gaseous Nb(OEt)2⁻, triplet, anion of: diethoxoniobium | B2GP-PLYP-D3(BJ)//ωB97X-D3(BJ) (remark: the singlet is spin-contaminated, so the true gap is probably about twice this; spin-contaminated) | electronic energy of the singlet state with respect to the triplet state 0.20 eV
gaseous IrH2F2⁺, triplet, rearranged, cation of: difluorodihydridoiridium | ωB97M-V//ωB97X-D3(BJ) (remark: the singlet is spin-contaminated, so the true gap is probably about twice this) | electronic energy of the singlet state with respect to the triplet state 0.29 eV
gaseous Rh(PH3)⁻, triplet, anion of: (phosphine)rhodium | r²SCAN-D4//ωB97X-D3(BJ) (remark: the singlet is spin-contaminated, so the true gap is probably about twice this; a ground state's spin is unsure; more diffuse functions might bind the anion more) | electronic energy of the singlet state with respect to the triplet state -0.13 eV
gaseous TaHCl2, name: dichlorohydridotantalum | B2GP-PLYP-D3(BJ)//ωB97X-D3(BJ) (remark: the singlet is spin-contaminated, so the true gap is probably about twice this) | electronic energy of the singlet state with respect to the triplet state 0.20 eV
gaseous SeMe⁺, triplet, cation of: methylselenium | r²SCAN-D4//ωB97X-D3(BJ) (remark: the singlet is spin-contaminated, so the true gap is probably about twice this) | electronic energy of the singlet state with respect to the triplet state 0.37 eV
gaseous IrH2Cl2⁺, triplet, cation of: dichlorodihydridoiridium | B2GP-PLYP-D3(BJ)//ωB97X-D3(BJ) (remark: the singlet is spin-contaminated, so the true gap is probably about twice this) | electronic energy of the singlet state with respect to the triplet state 0.96 eV
gaseous TiCl(OH), name: chloro(hydroxo)titanium | B2GP-PLYP-D3(BJ)//ωB97X-D3(BJ) (remark: the singlet is spin-contaminated, so the true gap is probably about twice this) | electronic energy of the singlet state with respect to the triplet state 0.43 eV
gaseous RhHF2, name: difluorohydridorhodium | PBE0-D3(BJ)//ωB97X-D3(BJ) (remark: the singlet is spin-contaminated, so the true gap is probably about twice this) | electronic energy of the singlet state with respect to the triplet state 0.32 eV
gaseous RuCl(CO)⁻, triplet, anion of: carbonylchlororuthenium | PBE0-D3(BJ)//ωB97X-D3(BJ) (remark: the singlet is spin-contaminated, so the true gap is probably about twice this) | electronic energy of the singlet state with respect to the triplet state 0.35 eV
gaseous RuBr2(CO), name: dibromo(carbonyl)ruthenium | r²SCAN-D4//ωB97X-D3(BJ) (remark: the singlet is spin-contaminated, so the true gap may differ much) | electronic energy of the singlet state with respect to the triplet state 0.15 eV
gaseous Sb(OMe), name: methoxoantimony | ωB97M-V//ωB97X-D3(BJ) (remark: the singlet is spin-contaminated, so the true gap is probably about twice this) | electronic energy of the singlet state with respect to the triplet state 0.23 eV
gaseous C2F⁺, triplet, cation of: fluoroethynyl radical | PBE0-D3(BJ)//ωB97X-D3(BJ) (remark: the singlet is spin-contaminated, so the true gap is probably about twice this) | electronic energy of the singlet state with respect to the triplet state 0.33 eV
gaseous BH(CO), name: carbonylhydridoboron | PBE0-D3(BJ)//ωB97X-D3(BJ) (remark: the singlet is spin-contaminated, so the true gap is probably about twice this) | electronic energy of the singlet state with respect to the triplet state 0.27 eV
gaseous NbI3, name: niobium triiodide | r²SCAN-D4//ωB97X-D3(BJ) (remark: the singlet is spin-contaminated, so the true gap is probably about twice this) | electronic energy of the singlet state with respect to the triplet state 0.23 eV
gaseous Nb(NH2)2⁺, triplet, cation of: diamidoniobium | ωB97M-V//ωB97X-D3(BJ) (remark: the singlet is spin-contaminated, so the true gap is probably about twice this) | electronic energy of the singlet state with respect to the triplet state 0.25 eV
gaseous IrF2Cl, name: chlorodifluoroiridium | r²SCAN-D4//ωB97X-D3(BJ) (remark: the singlet is spin-contaminated, so the true gap is probably about twice this) | electronic energy of the singlet state with respect to the triplet state 0.32 eV
gaseous Ir(O2CH), name: (formato)iridium | ωB97M-V//ωB97X-D3(BJ) (remark: the singlet is spin-contaminated, so the true gap may differ much; a ground state's spin is unsure) | electronic energy of the singlet state with respect to the triplet state 0.13 eV
gaseous Bi(vinyl), name: vinylbismuth | ωB97M-V//ωB97X-D3(BJ) (remark: the singlet is spin-contaminated, so the true gap is probably about twice this) | electronic energy of the singlet state with respect to the triplet state 0.24 eV
gaseous RhCp(N2), name: (cyclopentadienyl)(dinitrogen)rhodium | r²SCAN-D4//ωB97X-D3(BJ) (remark: the singlet is spin-contaminated, so the true gap may differ much; a ground state's spin is unsure) | electronic energy of the singlet state with respect to the triplet state 0.12 eV
gaseous RhMeCl⁻, triplet, anion of: chloro(methyl)rhodium | ωB97M-V//ωB97X-D3(BJ) (remark: the singlet is spin-contaminated, so the true gap is probably about twice this) | electronic energy of the singlet state with respect to the triplet state 0.29 eV
gaseous CN⁺, triplet, cation of: cyano radical | PBE0-D3(BJ)//ωB97X-D3(BJ) (remark: the singlet is spin-contaminated, so the true gap is probably about twice this) | electronic energy of the singlet state with respect to the triplet state 0.30 eV
gaseous SCl⁺, triplet, cation of: sulfur monochloride | r²SCAN-D4//ωB97X-D3(BJ) (remark: the singlet is spin-contaminated, so the true gap is probably about twice this) | electronic energy of the singlet state with respect to the triplet state 0.32 eV
gaseous TiCpBr, name: bromo(cyclopentadienyl)titanium | ωB97M-V//ωB97X-D3(BJ) (remark: the singlet is spin-contaminated, so the true gap is probably about twice this) | electronic energy of the singlet state with respect to the triplet state 0.32 eV
gaseous IrF, name: iridium monofluoride | r²SCAN-D4//ωB97X-D3(BJ) (remark: the singlet is spin-contaminated, so the true gap is probably about twice this) | electronic energy of the singlet state with respect to the triplet state 0.35 eV
gaseous Ni(OH)⁻, triplet, anion of: hydroxonickel | B2GP-PLYP-D3(BJ)//ωB97X-D3(BJ) (remark: the singlet is spin-contaminated, so the true gap is probably about twice this; a ground state's spin is unsure) | electronic energy of the singlet state with respect to the triplet state -0.42 eV
gaseous Mo(NtBu)(NMe2)⁻, triplet, anion of: (tert-butylimido)(dimethylamido)molybdenum | ωB97M-V//ωB97X-D3(BJ) (remark: the singlet is spin-contaminated, so the true gap is probably about twice this) | electronic energy of the singlet state with respect to the triplet state 0.40 eV
gaseous FeCpH(CO), name: carbonyl(cyclopentadienyl)hydridoiron | B2GP-PLYP-D3(BJ)//ωB97X-D3(BJ) (remark: the singlet is spin-contaminated, so the true gap may differ much) | electronic energy of the singlet state with respect to the triplet state 0.46 eV
gaseous WCl5⁻, triplet, anion of: tungsten pentachloride | PBE0-D3(BJ)//ωB97X-D3(BJ) (remark: the singlet is spin-contaminated, so the true gap is probably about twice this) | electronic energy of the singlet state with respect to the triplet state 0.34 eV
gaseous WS2, name: tungsten disulfide | r²SCAN-D4//ωB97X-D3(BJ) (remark: the singlet is spin-contaminated, so the true gap may differ much; a ground state's spin is unsure) | electronic energy of the singlet state with respect to the triplet state 0.11 eV
gaseous Mo(O)H⁺, triplet, cation of: hydridooxomolybdenum | PBE0-D3(BJ)//ωB97X-D3(BJ) (remark: the singlet is spin-contaminated, so the true gap may differ much) | electronic energy of the singlet state with respect to the triplet state 0.24 eV
gaseous WCl2(NH2)⁺, triplet, cation of: amidodichlorotungsten | PBE0-D3(BJ)//ωB97X-D3(BJ) (remark: the singlet is spin-contaminated, so the true gap may differ much; a ground state's spin is unsure) | electronic energy of the singlet state with respect to the triplet state 0.17 eV
gaseous MoH(CO)2⁻, triplet, anion of: dicarbonylhydridomolybdenum | B2GP-PLYP-D3(BJ)//ωB97X-D3(BJ) (remark: a ground state's spin is unsure) | electronic energy of the singlet state with respect to the triplet state -0.16 eV